Task: estimate the r2SCAN+rVV10 result for MoTeO5 (P21).
Answer: density 4.84 g/cm³, energy above competing phases 36 meV/atom and cohesive energy 4.89 eV/atom